DFT results

## Ba2CaB6O12 (R-3c), (0001) surface, ending in Ba over B3O6, from the bulk band edges
HSE results
electron affinity: -0.19 eV

## Cu10Hg3Zn2Sn5S20 (C2), (20-1) surface, ending in S over Zn, from the bulk band edges
r²SCAN results
electron affinity: 5.47 eV

## hexagonal BeNaAs(11-24) surface (P6_3/mmc, #194), BeNaAs termination above BeNaAs, from the bulk band edges
HSE results
electron affinity: 2.76 eV

## monoclinic NbMgF6(021) surface (C2/m, #12), a half-occupied layer of F termination above a half-occupied layer of Mg, F, a half-occupied layer of F and Nb, from the bulk band edges
r²SCAN results
electron affinity: 4.70 eV

## monoclinic lithium azide (LiN3) (C2/m, #12), (100) surface plane, N termination above LiN, from the bulk band edges
r²SCAN results
electron affinity: 2.14 eV

## Cd3ZnTe4 (I-42m), (001) surface, ending in half a plane of Cd over 2 Te, from the bulk band edges
HSE results
electron affinity: 3.75 eV

## Cd3ZnO4 (Pmn21), (010) surface, ending in O over CdZnO, from the bulk band edges
HSE results
electron affinity: 5.45 eV

## tetragonal BiSrSe2F(111) surface (P4/nmm, #129), a half-occupied layer of F termination above Se, from the bulk band edges
r²SCAN+rVV10 results
electron affinity: 4.31 eV

## triclinic CrCaP2O7(001) surface (P-1, #2), O termination above O, from the bulk band edges
HSE results
electron affinity: 2.05 eV

## monoclinic VMnCa2O6(010) surface (P2_1/m, #11), 2 O termination above MnV, from the bulk band edges
r²SCAN+U results
electron affinity: 5.47 eV

## PBr7 (Pnma), (110) surface, ending in half a plane of Br over half a plane of Br, Br, Br, half a plane of Br, half a plane of Br and P, from the bulk band edges
r²SCAN+rVV10 results
electron affinity: 4.78 eV

## orthorhombic MnBaRbO4(001) surface (Pnma, #62), Ba termination above 2 O, from the bulk band edges
HSE results
electron affinity: 1.11 eV

## orthorhombic CdN4H12B6O10(010) surface (Fdd2, #43), H termination above 2 H, N, H, H and N, from the bulk band edges
r²SCAN+rVV10 results
electron affinity: -1.12 eV

## trigonal Nb6Mg3O11(10-10) surface (P-3m1, #164), a half-occupied layer of O termination above MgO, from the bulk band edges
HSE results
electron affinity: 3.08 eV

## orthorhombic NiLaB3O7(110) surface (Cmme, #67), a half-occupied layer of BO termination above O, from the bulk band edges
r²SCAN+U results
electron affinity: 3.47 eV

## rhombohedral tungstia (WO3) (R-3c, #167), (10-11) surface plane, a half-occupied layer of O termination above O and W, from the bulk band edges
HSE results
electron affinity: 7.89 eV
experiment: WO3 (P21/c): electron affinity = 6.4 eV